DFT results

Compound  Theory  Remark  Activation energy from the adsorbed reactant [eV]
the reaction COOH* → CO2* + H* on Mo(321)  optB88-vdW//rev-vdW-DF2  the same calculation in rev-vdW-DF2 missed its lab check  0.63
the reaction Ru(CH3C(CH)C(CH2)CH3)* → Ru* + CH3C(CH)C(CH2)CH3* on Ru(10-11)  rev-vdW-DF2  this method missed its lab check  0.36
cyclo[CH2CH2CH2CH2CH]* → cyclo[CH2CH2CH2CHCH]* + H* on Ir(111)  RPBE//rev-vdW-DF2  -  0.38
splitting of an adsorbed CCCC molecule into 2 C2 adspecies on Al/Ir-terminated IrAl(110)  optB88-vdW//rev-vdW-DF2  the same calculation in rev-vdW-DF2 missed its lab check  1.34